DFT results

compound & case & theory & remark & result \\
\hline
zinc-blende silicon carbide & Mn(Si), q = +1, 2S = 2, no scattering by free electrons or holes & r2SCAN + T-matrix and Boltzmann transport & this method missed its lab check on dopants that give free carriers; the defect's scattering is probably a little low; leaves out scattering by the defect's spin or reorientation; may not be converged in the phonon mesh & κ_L at 300 K with 1 × 10¹⁷ defects/cm³ 504 W/m·K; κ_lat(300 K) at a defect concentration of 1×10¹⁸ cm⁻³ 495 W/m·K; lattice thermal conductivity at 300 K for a defect concentration of 1 × 10¹⁹ cm⁻³ 436 W/m·K; k_ph (300 K, defect conc. 1e20 cm⁻³) 279 W/m·K; lattice thermal conductivity (LTC) with 1 × 10^21 defects/cm^3 at T = 300 K 134 W/m·K \\
gaseous OsI2 & name: osmium diiodide & ωB97M-V//ωB97X-D3(BJ) & - & Os 5d contribution to the orbital from which the electron is removed in vertical ionisation 59 %; Os 6s contribution to the orbital from which the electron is removed in vertical ionisation 38 %; r_rms of the orbital vacated on vertical ionisation 1.4 angstrom \\
bond scission step Si(CH3)2(OC(CF3)(CHC(CF3)(O)))(ad) → Si(CH3)(OC(CF3)(CHC(CF3)(O)))(ad) + CH3(ad) at the (111) face of Ir & - & rev-vdW-DF2 & - & transition-state C–Si bond length for the bond being broken 2.08 angstrom; imaginary frequency of the transition state (magnitude, rigid slab) 110 cm^-1; net adsorbate charge at the transition state from Bader analysis -0.01 e; ZPE correction to the forward barrier -0.03 eV \\
near-interface Ge_Ga plus H in an a-Al2O3/a-InGa3Zn2O8 stack & depth in a-InGa3Zn2O8 = 2.1 Å, relative to interface 1 & HSE06 hybrid DFT & one site in one model; shallow levels aren't counted; includes a wider rearrangement of the stack & Fermi-level-independent charge state in the band gap of amorphous InGa3Zn2O8 2 e \\
amorphous phase of In-Ga-Zn-O with 1:3:2 cation stoichiometry & Ga atom (bonded to 4 O; to 5 O without the defect; 2.50 Å from the defect) at interstitial H (charge -1; as H on metal; nearest metals Zn at 1.7 Å, Zn at 2.1 Å, Ga at 2.5 Å, In at 3.2 Å and Zn at 3.4 Å) & r2SCAN meta-GGA & not checked against measurements; a learned potential made the glass; usually not the lowest form at this charge; without the cell's charged background, about 0.2 eV higher per unit of positive charge; with the core hole its sign may differ & initial-state Ga 1s binding energy relative to the average for gallium in the defect-free film 0.16 eV; ΔE_B(Ga 1s, initial state) with respect to the same site in the defect-free cell 0.06 eV \\
Si(111) capped by a monolayer of H, one on each topmost Si & etch step Cl2(g) → Cl (on a further Si) + Cl (on its neighbour Si), with the surface's Si-Si and Si-Si and Si-H parted (the first reaction of Cl2 near the Si-Si back bond of (*Si)3SiH), 1.15 nm² slab cell & r2SCAN+rVV10 & - & ZPE(TS) − ZPE(adsorbed state) -0.01 eV; zero-point energy correction to the transition-state energy, relative to the separated reactants 0.01 eV; zero-point correction to the adsorption energy before reaction 0.02 eV; zero-point contribution to the reaction energy, referenced to the separated reactants and taken to the product 0.03 eV \\
amorphous In-Ga oxide (In:Ga = 3:1) & 12 O atoms (those within 4 Å of the defect) at an O vacancy holding one H (charge -1; as H on metal; the missing O was bonded to 1 In and 2 Ga; nearest metals Ga at 1.8 Å, In at 2.0 Å, Ga at 2.7 Å, Ga at 3.0 Å and Ga at 3.5 Å) & r2SCAN meta-GGA & not checked against measurements; a learned potential made the glass; it may ionize in a larger cell; metals trap two of the electrons, and in HSE06 such forms are almost never as stable as charge +1; without the cell's charged background, about 0.2 eV higher per unit of positive charge & mean initial-state ΔE_B(O 1s) relative to the same atoms with no defect -0.11 eV \\
amorphous gallium zinc oxide with an atomic Ga:Zn ratio of 1:5 & O atom (bonded to 1 Ga and 2 Zn; to 4 Zn without the defect; 2.33 Å from the defect) at an O vacancy holding two H (charge +2; as one H on metal and a hydroxyl; the missing O was bonded to 2 Ga and 1 Zn; nearest metals Ga at 1.4 Å, Zn at 1.9 Å, Ga at 2.3 Å, Zn at 3.6 Å and Zn at 3.6 Å) & HSE06 on r2SCAN geometries & such values missed their lab check; a learned potential made the glass; includes a lasting rearrangement of the glass; the sign means little, as η is near 1 & ¹⁷O quadrupolar coupling constant C_Q 5.20 MHz \\
amorphous SiO2 with 4.1 OH per nm² & reaction [C7H17NO2Si]H* + Ru(EtCp)2 → [C7H17NO2Si]Ru(EtCp)* + EtCpH (Ru(EtCp)2 = bis(ethylcyclopentadienyl)ruthenium) at a full inhibitor layer of (3-aminopropyl)triethoxysilane (bound by APTES + H* → SiC7H18NO2* + C2H6O; 1.4 per nm²), 1.45 nm² cell & HSE06-D3(BJ)//r2SCAN+rVV10 & not checked against measurements; one patch of a glass that a learned potential made; the separated products may be too high; the slab has a lower form & reaction energy to the fully separated products, referenced to the separated reactants 2.60 eV \\
amorphous indium gallium oxide with an atomic In:Ga ratio of 1:1 & O atom (neighbours Ga at 1.94 Å (which has 4 O), Ga at 2.04 Å (5 O), In at 2.05 Å (3 O); 3.24 Å from the defect) at an O vacancy holding one H (charge 0; as H on metal; the missing O was bonded to 3 Ga; nearest metals Ga at 1.8 Å, In at 2.0 Å, Ga at 2.7 Å, Ga at 3.3 Å and Ga at 3.4 Å) & HSE06 on r2SCAN geometries & not checked against measurements; a learned potential made the glass; this form is never the stable one in HSE06 & isotropic ¹⁷O hyperfine constant a_iso -18.3 MHz; ¹⁷O HFC tensor principal value of least magnitude -8.1 MHz; intermediate-magnitude principal value of the ¹⁷O hyperfine tensor -8.6 MHz; ¹⁷O hyperfine coupling A_zz (largest-magnitude principal value) -38.2 MHz \\
atomic N overlayer on Ni-terminated δ-Ni2Si(100), with axes b < a < c & slab cell with a surface area of 1.05 nm² & rev-vdW-DF2 & the surface itself rearranges & electron work function at a surface coverage of 5.7 nm⁻² 5.24 eV; layer-averaged Bader charge of the adsorbates at a surface density of 5.7 nm⁻² -1.59 e \\
gas-phase reaction ZnCl(OEt) → ZnHCl + MeCHO & - & transition-state theory on PBE0-D3(BJ) & not checked against measurements & log10[k∞(200 °C)/s⁻¹] -2.7; log10[k∞(300 °C)/s⁻¹] 0.1; log10[k∞(400 °C)/s⁻¹] 2.1 \\